Q: What does PET-OMAD-S (machine-learned potential) give for a neutral titanium antisite on the silicon site (Ti$_\text{Si}$) (next to 4 Mo, 2 Si and 4 Ti) in Mo$_{4}$Ti$_{2}$Si$_{5}$ (C2/c) (44-atom supercell, elemental reference states)?
A: The E$_{form}$ is 1.84 eV.

Q: What does SOGGA11 give for a neutral zirconium-site vacancy (V$_\text{Zr}$) (site 4 of 4) in Sn$_{5}$Ni$_{5}$Zr$_{4}$Sc (R3m) (45-atom supercell, elemental reference states) (remark: doubtful: it includes the strain energy of another functional's geometry)?
A: The E$_{form}$ is 4.54 eV.

Q: What does TM give for a neutral P vacancy in FePSe (P21/c) (48-atom cell, from the pure elements) (remark: doubtful: it includes the strain energy of another functional's geometry)?
A: The E$_{form}$ is -0.78 eV.

Q: What does DFT-HSE06 give for a neutral zinc antisite on the cadmium site (Zn$_\text{Cd}$) (next to 4 Se) in ZnCdSSe (P3m1) (48-atom supercell, elemental reference states)?
A: The E$_{form}$ is -0.38 eV.